DFT results

crystal; space group; case; theory; remark; result
1:2 ordered perovskite Ba3MgTa2O9; -; magnesium vacancy; HSE; further charges may be stable; "trap level E_t − E_v (2+/2-) 0.94 eV; trap depth E_c − E_t (2+/2-) 3.92 eV"
La3AuN; Ima2, no. 46; -; r²SCAN+rVV10; -; "Au-site V_zz -5.52 ×10²¹ V/m²; asymmetry parameter of the electric field gradient at Au 0.39; modulus of the gold nuclear quadrupole coupling e²Qq/h 73.0 MHz; frequency of the uppermost Au NQR line 37.4 MHz"
interface of Si0.15625Ge0.71875Sn0.125 with Ge, strained to Ge (001); -; -; HSE06 + spin-orbit coupling; -; "conduction band offset (Ge relative to Si0.15625Ge0.71875Sn0.125) -0.047 eV; valence band offset (Si0.15625Ge0.71875Sn0.125 relative to Ge) 0.069 eV; calculated band gap E_g of Si0.15625Ge0.71875Sn0.125 0.694 eV"
V2Pd9Bi; P4/mmm, no. 123; -; r²SCAN + spin-orbit coupling; -; "MAE per unit volume 2.57 MJ/m³; magnetic anisotropy energy (MAE) 1.5 meV per magnetic atom"
Sn3As2Te2S4; R-3m, no. 166; hole-type charge carriers; HSE06 + spin-orbit coupling; -; Seebeck coefficient at room temperature and a carrier concentration of 1e+21 cm⁻³ 35 uV/K
NbCo4Ga3; R-3m, no. 166; -; r²SCAN + spin-orbit coupling; -; "MAE per unit volume -0.25 MJ/m³; magnetic anisotropy energy (MAE) -0.038 meV per magnetic atom"
Ba2AuZn; P4/mmm; 197Au Mössbauer spectrum; r²SCAN; -; "Mössbauer quadrupole splitting of gold -1.01 mm/s; Au-site V_zz -9.53 ×10²¹ V/m²; asymmetry parameter of the electric field gradient at Au 0.00"
MgHgSe2; I-42d; -; r²SCAN+rVV10; -; "modulus of the mercury nuclear quadrupole coupling e²Qq/h 9.72 MHz; frequency of the uppermost Hg NQR line 4.86 MHz"
CaPdAuSi2; I-4m2, no. 119; -; r²SCAN; -; "Si-site V_zz -0.56 ×10²¹ V/m²; asymmetry parameter of the electric field gradient at Si 0.25"
Y4Hf3O12; P-1, no. 2; hole-type charge carriers; HSE06 + spin-orbit coupling; The holes are so heavy that they may hop rather than move in bands, which the calculation assumes; "(S²σ/τ)_max at room temperature 7.7 ×10¹⁰ W/(m K² s); (S²σ/τ)_max at T = 600 K 9.1 ×10¹⁰ W/(m K² s)"
Ca4AuZn2; I4/mmm; -; r²SCAN; -; "modulus of the gold nuclear quadrupole coupling e²Qq/h 218 MHz; frequency of the uppermost Au NQR line 109 MHz"
stannite Cu2CdSnS4; -; copper vacancy; DD-RSH-CAM; -; "trap level E_t − E_v (0/-) 0.82 eV; trap depth E_c − E_t (0/-) 0.86 eV"